RPBE gives Sn2Pd2Sc [#59] (remark: +0.25 eV and +0.10 eV on other faces) an adsorption energy of O less that of OH by RPBE of -0.33 eV.